{"compound": "hexagonal La5Sb3", "space_group": "P6_3/mcm, no. 193", "system": "antimony-121 Mössbauer spectra", "method": "r2SCAN+rVV10", "δ_IS (Sb, rel. to InSb) [mm/s]": 1.27, "signed quadrupole coupling constant (QCC) of Sb [mm/s]": -2.35, "main component V_zz of the EFG tensor at Sb [×10²¹ V/m²]": 5.36, "asymmetry parameter of the electric field gradient at Sb": 0.73}
{"compound": "trigonal Ba3O9Sb2Sc", "space_group": "P-3m1, no. 164", "system": "antimony-121 Mössbauer spectra", "method": "r2SCAN", "δ_IS (Sb, rel. to InSb) [mm/s]": 2.65, "signed quadrupole coupling constant (QCC) of Sb [mm/s]": 1.78, "main component V_zz of the EFG tensor at Sb [×10²¹ V/m²]": -4.06, "asymmetry parameter of the electric field gradient at Sb": 0.00}
{"compound": "tetragonal PdRh2Sb", "space_group": "P4/mmm, no. 123", "system": "antimony-121 Mössbauer spectra", "method": "r2SCAN", "δ_IS (Sb, rel. to InSb) [mm/s]": 1.41, "signed quadrupole coupling constant (QCC) of Sb [mm/s]": 1.85, "main component V_zz of the EFG tensor at Sb [×10²¹ V/m²]": -4.22, "asymmetry parameter of the electric field gradient at Sb": 0.00}
{"compound": "tetragonal CaNSbSr2", "space_group": "P4/mmm, no. 123", "system": "antimony-121 Mössbauer spectra", "method": "r2SCAN+rVV10", "δ_IS (Sb, rel. to InSb) [mm/s]": 1.66, "signed quadrupole coupling constant (QCC) of Sb [mm/s]": 3.75, "main component V_zz of the EFG tensor at Sb [×10²¹ V/m²]": -8.56, "asymmetry parameter of the electric field gradient at Sb": 0.00}
{"compound": "monoclinic BLa2Pt6Sb", "space_group": "Cm, no. 8", "system": "antimony-121 Mössbauer spectra", "method": "r2SCAN", "δ_IS (Sb, rel. to InSb) [mm/s]": 3.02, "signed quadrupole coupling constant (QCC) of Sb [mm/s]": 1.49, "main component V_zz of the EFG tensor at Sb [×10²¹ V/m²]": -3.39, "asymmetry parameter of the electric field gradient at Sb": 0.29}
{"compound": "tetragonal ordered LaIr2Sb0.5As1.5", "space_group": "P-4m2, no. 115", "system": "antimony-121 Mössbauer spectra", "method": "r2SCAN", "δ_IS (Sb, rel. to InSb) [mm/s]": 1.56, "signed quadrupole coupling constant (QCC) of Sb [mm/s]": 5.62, "main component V_zz of the EFG tensor at Sb [×10²¹ V/m²]": -12.8, "asymmetry parameter of the electric field gradient at Sb": 0.00}
{"compound": "Sn3Sb", "space_group": "C222", "system": "121Sb Mössbauer spectrum", "method": "r2SCAN+rVV10", "δ_IS (Sb, rel. to InSb) [mm/s]": -2.42, "signed quadrupole coupling constant (QCC) of Sb [mm/s]": -3.72, "main component V_zz of the EFG tensor at Sb [×10²¹ V/m²]": 8.48, "asymmetry parameter of the electric field gradient at Sb": 0.13}
{"compound": "monoclinic CrO5Sb", "space_group": "C2/c, no. 15", "system": "antimony-121 Mössbauer spectra", "method": "r2SCAN", "δ_IS (Sb, rel. to InSb) [mm/s]": 7.76, "signed quadrupole coupling constant (QCC) of Sb [mm/s]": 5.96, "main component V_zz of the EFG tensor at Sb [×10²¹ V/m²]": -13.6, "asymmetry parameter of the electric field gradient at Sb": 0.39}
{"compound": "triclinic AuGaSb", "space_group": "P-1, no. 2", "system": "antimony-121 Mössbauer spectra", "method": "r2SCAN", "δ_IS (Sb, rel. to InSb) [mm/s]": -2.10, "signed quadrupole coupling constant (QCC) of Sb [mm/s]": 3.32, "main component V_zz of the EFG tensor at Sb [×10²¹ V/m²]": -7.56, "asymmetry parameter of the electric field gradient at Sb": 0.88}
{"compound": "Au4SnBi2Sb", "space_group": "I4/mmm", "system": "121Sb Mössbauer spectrum", "method": "r2SCAN+rVV10", "δ_IS (Sb, rel. to InSb) [mm/s]": -2.23, "signed quadrupole coupling constant (QCC) of Sb [mm/s]": -0.48}
{"compound": "monoclinic SbSn2Ti8", "space_group": "C2/m, no. 12", "system": "antimony-121 Mössbauer spectra", "method": "r2SCAN", "δ_IS (Sb, rel. to InSb) [mm/s]": 2.10, "signed quadrupole coupling constant (QCC) of Sb [mm/s]": -2.94, "main component V_zz of the EFG tensor at Sb [×10²¹ V/m²]": 6.71, "asymmetry parameter of the electric field gradient at Sb": 0.76}
{"compound": "tetragonal Co2PdSb4Ti8", "space_group": "I-42m, no. 121", "system": "antimony-121 Mössbauer spectra", "method": "r2SCAN", "δ_IS (Sb, rel. to InSb) [mm/s]": 1.81, "signed quadrupole coupling constant (QCC) of Sb [mm/s]": -3.47, "main component V_zz of the EFG tensor at Sb [×10²¹ V/m²]": 7.92, "asymmetry parameter of the electric field gradient at Sb": 0.34}
{"compound": "monoclinic Br5Ca4Sb", "space_group": "C2/m, no. 12", "system": "antimony-121 Mössbauer spectra", "method": "r2SCAN+rVV10", "δ_IS (Sb, rel. to InSb) [mm/s]": 1.77, "signed quadrupole coupling constant (QCC) of Sb [mm/s]": 1.20, "main component V_zz of the EFG tensor at Sb [×10²¹ V/m²]": -2.74, "asymmetry parameter of the electric field gradient at Sb": 0.52}
{"compound": "monoclinic S4SbTa", "space_group": "P2/m, no. 10", "system": "antimony-121 Mössbauer spectra", "method": "r2SCAN+rVV10", "δ_IS (Sb, rel. to InSb) [mm/s]": -6.07, "signed quadrupole coupling constant (QCC) of Sb [mm/s]": -1.83, "main component V_zz of the EFG tensor at Sb [×10²¹ V/m²]": 4.16, "asymmetry parameter of the electric field gradient at Sb": 0.37}
{"compound": "hexagonal Ba4O9Sb2", "space_group": "P6_3/m, no. 176", "system": "antimony-121 Mössbauer spectra", "method": "r2SCAN", "δ_IS (Sb, rel. to InSb) [mm/s]": 7.39, "signed quadrupole coupling constant (QCC) of Sb [mm/s]": -3.69, "main component V_zz of the EFG tensor at Sb [×10²¹ V/m²]": 8.41, "asymmetry parameter of the electric field gradient at Sb": 0.00}
{"compound": "orthorhombic AsCdSbSn", "space_group": "I2_12_12_1, no. 24", "system": "antimony-121 Mössbauer spectra", "method": "r2SCAN+rVV10", "δ_IS (Sb, rel. to InSb) [mm/s]": -0.09, "signed quadrupole coupling constant (QCC) of Sb [mm/s]": 10.79, "main component V_zz of the EFG tensor at Sb [×10²¹ V/m²]": -24.6, "asymmetry parameter of the electric field gradient at Sb": 0.73}
{"compound": "CuSbSe2", "space_group": "R3m", "system": "121Sb Mössbauer spectrum", "method": "r2SCAN+rVV10", "δ_IS (Sb, rel. to InSb) [mm/s]": -6.37, "signed quadrupole coupling constant (QCC) of Sb [mm/s]": -0.02}
{"compound": "CdSbP", "space_group": "C2", "system": "121Sb Mössbauer spectrum", "method": "r2SCAN+rVV10", "δ_IS (Sb, rel. to InSb) [mm/s]": -1.22, "signed quadrupole coupling constant (QCC) of Sb [mm/s]": 10.52, "main component V_zz of the EFG tensor at Sb [×10²¹ V/m²]": -24.0, "asymmetry parameter of the electric field gradient at Sb": 0.84}
{"compound": "orthorhombic BaBiPdSb", "space_group": "Cmcm, no. 63", "system": "antimony-121 Mössbauer spectra", "method": "r2SCAN+rVV10", "δ_IS (Sb, rel. to InSb) [mm/s]": -0.52, "signed quadrupole coupling constant (QCC) of Sb [mm/s]": -13.91, "main component V_zz of the EFG tensor at Sb [×10²¹ V/m²]": 31.7, "asymmetry parameter of the electric field gradient at Sb": 0.66}
{"compound": "tetragonal Rh5Sb2Y2", "space_group": "P4/mmm, no. 123", "system": "antimony-121 Mössbauer spectra", "method": "r2SCAN", "δ_IS (Sb, rel. to InSb) [mm/s]": 2.19, "signed quadrupole coupling constant (QCC) of Sb [mm/s]": -8.33, "main component V_zz of the EFG tensor at Sb [×10²¹ V/m²]": 19.0, "asymmetry parameter of the electric field gradient at Sb": 0.00}